Simulation summary

* clean Ru(0001), surface Ru atom (bonded to 9 Ru, and to 2 C of the adsorbate; 0.1 Å above the adsorbate-free surface's top heavy atom; one of 2 alike) beside intact adsorbed HfCp2Me2, adsorption density 0.99 nm⁻²: r2SCAN+rVV10 (remark: at best metastable, as a reacted form is lower) shortest Ru–Ru bond 2.66 Å, longest Ru–Ru bond 2.73 Å, d_min(Ru_surf–C_ads) 2.28 Å, d_max(Ru–C) to the adsorbate 2.29 Å